| Crystal | Symmetry | Case | experiment | Functional | Remark | Result |
|---|---|---|---|---|---|---|
| ω-tungsten diboride | - | carbon on the boron site (site 1 of 3), 1-in-32 replacement | - | DFT (PBEsol) | - | mean density of states in a window of roughly ±0.4 eV centred on EF 0.283 states/eV per atom |
| LaNbO4 | I41/a | (001) surface, 8.8 Å film | - | DFT (PBE) | - | surface energy σ 0.62 J/m^2 |
| GaSb (gallium(III) antimonide) | - | film, in (110) orientation,, about 9 Å thick, with bismuth in place of the outermost antimony | - | DFT (PBEsol) | - | average distance from each atom to its closest neighbor 2.653 angstrom; out-of-plane distance between the outermost atoms 7.316 angstrom; substituent–host NN distance in the slab 2.695 angstrom |
| anti-CdI2-type disilver fluoride | - | (11-20) face, t_film = 5.9 Å | - | DFT (PBEsol) | - | mean density of states in a window of roughly ±0.2 eV centred on EF 0.136 states/eV per atom |
| cotunnite-type calcium dihydride | - | (100) face, t_film = 8.9 Å | - | PBE+D3 | doubtful: it includes the strain energy of another functional's geometry | surface energy σ 0.77 J/m^2 |
| HfO2 (hafnium dioxide) | P4_2/nmc | (100) face, t_film = 5.3 Å | HfO2 (phase not stated): electron affinity = 2.7 eV | DFT (PBE) | - | E_vac − E_CBM 2.00 eV |
| Si3Ge9N16 | P1 | tin on the germanium site (site 2 of 9), 1-in-9 replacement | - | HSE06@PBE | - | calculated widest DOS gap near the Fermi level EF 3.836 eV; calculated energy of the lowest unoccupied state relative to the highest occupied state 3.836 eV |
| Ta3CN2 | R32 | - | - | DFT (r2SCAN) | - | unit-cell parameter a 5.147 angstrom; lattice parameter c 8.613 angstrom |
| Ta2NbWMo2 | Cmm2 | - | - | PET-OMat-S (machine-learned potential) | - | lowest q = 0 optical phonon frequency ν_opt (minus sign if imaginary) 49.84 cm^-1 |
| TaMoSe4 | P-3m1 | iodine on the selenium site (site 2 of 4), 1-in-24 replacement | - | r²SCAN+D3(BJ) | - | mean density of states in a window of roughly ±0.4 eV centred on EF 0.304 states/eV per atom |
| orthorhombic calcium dibromide | - | (001) face, t_film = 10.8 Å | - | DFT (PBEsol) | - | valence band maximum below the vacuum level 6.45 eV |
| MgCd3Se2Te2 | Pm | - | - | DFT (PBEsol) | - | calculated widest DOS gap near the Fermi level EF 0.447 eV; calculated energy of the lowest unoccupied state relative to the highest occupied state 0.447 eV |